NaLi3Be2Te2S2 in Cm by r2SCAN meta-GGA (remark: doubtful: the cell and its end members may not have kept one structure) -> enthalpy of mixing ΔH_mix from the Cm end members NaLi3Be2S4 and NaLi3Be2Te4 22.20 meV per atom
NaLi3Be2Te3S in Cm by DFT (PBEsol) (remark: doubtful: the cell and its end members may not have kept one structure) -> enthalpy of mixing ΔH_mix from the Cm end members NaLi3Be2S4 and NaLi3Be2Te4 10.65 meV per atom